DFT results

corundum (Al$_{2}$O$_{3}$), $\mathrm{C_{Al}}$-$\mathrm{C_{O}}$ pair, charge 0, spin 1/2, about C1 symmetry, nucleus: Al with 5 O at 1.83 to 1.98 Å and 1 C at 2.23 Å, 2.23 Å from the atom with the most spin by PBEsol on HSE06 geometries (remark: the isotropic part lacks core polarization) → isotropic ²⁷Al hyperfine coupling a 21.1 MHz, axial ²⁷Al hyperfine coupling b (A∥ = a + 2b) 4.37 MHz